First-principles data

DFT-r2SCAN run on NdRhCu (Pnma), (101) slab finished: work function = 3.03 eV
DFT (LDA) run on pilsenite (Bi4Te3), (10-14) slab finished: work function = 4.48 eV
DFT-r2SCAN run on Ti6TlBi (Pm-3), (201) surface finished: work function = 3.95 eV
DFT-r2SCAN run on Pd4SnSb3 (Imm2), (100) slab finished: work function = 4.70 eV
DFT-r2SCAN run on ScPd4Al3 (R-3m), (01-18) slab finished: work function = 4.41 eV
DFT-PBEsol run on Sm3NiSi2 (Pnma), (101) surface, no spin finished: work function = 2.73 eV
DFT-r2SCAN run on Tb6Ni2Hg (Immm), (100) slab, nonmagnetic calculation finished: work function = 2.91 eV
DFT-r2SCAN run on NdPd2Sn2 (P4/nmm), (103) surface finished: work function = 4.14 eV
DFT-r2SCAN run on PrCoGe3 (I4mm), (110) surface, no spin finished: work function = 4.03 eV
DFT-r2SCAN run on ReNi (P4/mmm), (201) slab finished: work function = 4.94 eV
DFT-r2SCAN run on Mg2MnPd6 (Pnma), (011) surface finished: work function = 4.51 eV
DFT-r2SCAN run on Dy3Sc2S7 (C2/m), (31-1) slab finished: work function = 3.15 eV